{"formula": "BaIrH6", "sg": "R-3m, #166", "xc": "SevenNet-0 (machine-learned potential)", "remark": "without LO-TO splitting", "highest phonon wavenumber at q = 0 (without LO–TO splitting) [cm^-1]": 2156}
{"formula": "Cs4Cd2SeS3", "sg": "Cm, #8", "xc": "MACE-MPA-0 (machine-learned potential)", "ΔEf [eV/atom]": -1.01}
{"formula": "Ag2Au2SnPbO4", "sg": "C2, #5", "xc": "MACE-MPA-0 (machine-learned potential)", "volume per atom [A^3/atom]": 18.1}
{"formula": "TlInTeS4", "sg": "I-4, #82", "xc": "PET-OMAD-S (machine-learned potential)", "aggregate shear-wave velocity VS [km/s]": 1.500, "Debye temperature from elastic wave velocities [K]": 166.9}
{"formula": "Hg3SeTe2", "sg": "I-4m2, #119", "case": "-0.75% axial strain in the [100] direction", "xc": "r²SCAN", "c [Å]": 19.27, "mass per unit volume [g/cc]": 7.753, "nearest-neighbor distance averaged over all atoms [Å]": 2.770, "shortest Te–neighbor distance in the first coordination shell [Å]": 2.827, "largest Te–ligand distance in the first coordination shell [Å]": 2.832, "mean transverse normal strain [%]": 0.279}
{"formula": "BaPdO3", "sg": "R-3, #148", "case": "fixed CaPdO3 cell", "xc": "HSE", "calculated bandgap [eV]": 2.42}
{"formula": "CdSbP", "sg": "C2", "case": "+0.5% uniaxial strain along [100]", "xc": "HSE", "calculated minimum vertical band gap [eV]": 1.362, "total energy per atom referenced to zero strain [meV atom⁻¹]": 0.125, "uniaxial tensile stress (negative in compression) [GPa]": 0.294}
{"formula": "CrTiCN", "sg": "R3m, #160", "case": "pressure: 7.5 GPa", "xc": "r²SCAN", "a [Å]": 2.988, "c [Å]": 14.23, "mass per unit volume [g/cc]": 5.701, "nearest-neighbor distance averaged over all atoms [Å]": 2.067, "average distance from the Cr site to its 6 nearest neighbors [Å]": 2.082}
{"formula": "LaPtP", "sg": "P63/mmc, #194", "xc": "r²SCAN", "mass per unit volume [g/cc]": 9.518, "nearest-neighbor distance averaged over all atoms [Å]": 2.690, "a [Å]": 4.225, "c [Å]": 8.238, "average distance from the P site to its 3 nearest neighbors [Å]": 2.439}
{"formula": "Os4Al3Si", "sg": "P4/mmm, #123", "xc": "r²SCAN", "N(E) within ~0.2 eV of EF [states/eV per atom]": 0.546, "Hill shear modulus [GPa]": 138.5, "Young's modulus (Voigt–Reuss–Hill average) [GPa]": 354.6, "single-crystal elastic constant C11 [GPa]": 439.0, "single-crystal elastic constant C12 [GPa]": 194.9, "single-crystal elastic constant C13 [GPa]": 182.7}
{"formula": "HfTaWMo", "sg": "Cmm2, #35", "xc": "PET-OMat-S (machine-learned potential)", "remark": "without LO-TO splitting", "highest phonon wavenumber at q = 0 (without LO–TO splitting) [cm^-1]": 182}
{"formula": "Fe6ZnGe", "sg": "P4/mmm, #123", "case": "(001) in-plane biaxial strain of -1.6%", "xc": "GGA-PBEsol", "volume per atom [A^3/atom]": 11.5}